Within HSE, Ag substituting for Ni (next to 4 Mn, 4 Ni and 4 Pt) in Mn3Co2Pt3Ni4 (space group P4mm) (25% Ag) is found to have a N(E) within ~0.4 eV of E_F of 0.308 states/eV per atom, a spin polarisation of the electronic states near the Fermi level of -16.39 %, a net spin magnetisation per cell of 19.4 μB and a highest spin moment of any atom of 4.317 μB.
A (010) slab of Cu₄Pt₇ (space group #2) (9.2 Å slab) was studied in HSE, where its calculated energy gap equals 0.00 eV.
Within SevenNet-0 (machine-learned potential), Sn₄RhLa₂ (space group #38) is found to have a formation energy of -0.78 eV per atom.
A (100) slab of InZr₃C (space group #12) (9.7 Å slab) was studied in r²SCAN+SOC, where its E_vac − E_F equals 3.68 eV.
Within GGA-PBEsol, P on the C site (next to 6 Hf) in WNb₂Hf₂C₅ (space group #160) (1 out of 20) is found to have a N(E) within ~0.4 eV of E_F of 0.282 states/eV per atom.
Within r²SCAN, a substitutional As impurity in rhombohedral Bi (1 out of 32) (remark: doubtful) is found to have a N(E) within ~0.4 eV of E_F of 0.137 states/eV per atom.
Within r²SCAN, a neutral Fe vacancy (next to 4 Co and 4 Fe) in MnFe3Co (space group I4mm) (25-atom cell, from the pure elements) (remark: doubtful: it includes the strain energy of another functional's geometry) is found to have an E_form of 2.51 eV.
A (110) slab of Al₅Ta₄ (space group #139) (12.5 Å slab) was studied in r²SCAN, where its E_vac − E_F equals 4.53 eV.
A (112̄0) slab of Hf₂C (space group #166) (6.5 Å slab) was studied in mBEEF (remark: doubtful: the average over energy may be far from the value at the Fermi level itself, and can even change the other way), where its N(E) within ~0.2 eV of E_F equals 0.800 states/eV per atom.
Within PET-OMat-S (machine-learned potential), Mn₂TiCrZr₂ (space group #63) is found to have a bulk modulus B of 128 GPa.
Sr4SeTe3 (space group Cmmm) was studied in HSEsol, where its orientationally averaged effective hole mass (harmonic average) equals 0.371 m0.
Cu₂AgZnLi₁₀ (space group #5) was studied in vdW-DF-C09, where its formation energy equals -0.01 eV per atom.